Calculated properties

Crystal & Space group & System & Theory & Remark & Result \\
\hline
Ir7Ni & Fm-3m & Mn substituting for Ir (next to 12 Ir), 1 in 28 & DFT-r2SCAN & - & average DOS within approximately ±0.4 eV of the Fermi level 0.865 states/eV per atom; spin polarization near the Fermi level -7.29 %; cell spin magnetic moment 14.01 μB; maximum site-projected spin moment 3.516 μB \\
monoclinic Au3CuGa4Sc4 & Pm & - & DFT-r2SCAN & - & avg. distance from Cu to its 10 NNs 2.805 Å; avg. distance from Au to its 10 NNs 2.855 Å \\
Pd6TeSe7 & Cm & - & r2SCAN+D3(BJ) & - & avg. distance from Te to its 3 NNs 2.639 Å; avg. distance from Se to its 3 NNs 2.486 Å \\
Y2Sc6O & Fm-3m & B substituting for O, 1 in 4 & DFT-HSE06 & doubtful: it includes the strain energy of another functional's geometry & substitution energy E_sub 4.76 eV \\
tetragonal Ag2Cu3 & I4/mmm & - & DFT-PBEsol & - & average DOS within approximately ±0.2 eV of the Fermi level 0.295 states/eV per atom; Hill-averaged shear modulus G_H 35.17 GPa; polycrystalline Young's modulus (Hill) 97.49 GPa; stiffness matrix element C11 186.6 GPa; stiffness matrix element C12 106.6 GPa; stiffness matrix element C13 138.0 GPa \\
ordered GaSe0.5S0.5 & - & 2D form & DFT-HSE06 & - & calculated max. energy gap near E_F 2.911 eV; calculated E_LUMO − E_HOMO 2.911 eV \\
hexagonal AgSiSr & P63/mmc & Ge on the Si site (Ge_Si), 1 in 8 & DFT-PBEsol & - & average DOS within approximately ±0.4 eV of the Fermi level 0.716 states/eV per atom \\
trigonal C3N3Nb4Ta2 & P-3m1 & S on the N site (S_N) (next to 6 Ta), 1 in 12 & DFT-r2SCAN & - & substitution energy E_sub 2.08 eV \\